Calculated properties

Calculations on AlPaBr6Cl2 (Pm) (shells: Br 4p Cl 3p) with PBEsol-1/2 on Br 4p and Cl 3p yield an excess of the least direct gap over the band gap in PBEsol-1/2 on Br 4p and Cl 3p of 0.01 eV.